## hexagonal Mn3Se4 (space group P63/m)
PET-OMat-S (machine-learned potential) results
elastic constant C44: 11.70 GPa
Poisson's ratio (Hill average): 0.219
longitudinal speed of sound in a polycrystal: 2.647 km/s
transverse speed of sound in a polycrystal: 1.587 km/s
elastic Debye temperature: 185.5 K

## tetragonal HfTiRhAg3 (space group P4mm)
DFT (r2SCAN) results
density of states within about 0.2 eV of the Fermi level: 0.448 states/eV per atom
spin polarisation near the Fermi level: 12.68 %
largest spin moment on one atom: 0.572 μB

## Al8PAs5Sb2 (space group R3m)
r2SCAN+D3(BJ) results
calculated band gap: 0.76 eV

## C10H22 (space group P-1), at 1 GPa
rVV10 results
remark: doubtful
hole mass (harmonic mean over directions): 2.192 m_e